DFT results

YHBrI [No. 160], 2D sheet, 3L by DFT-LDA (remark: doubtful) -> electron affinity (EA) 3.86 eV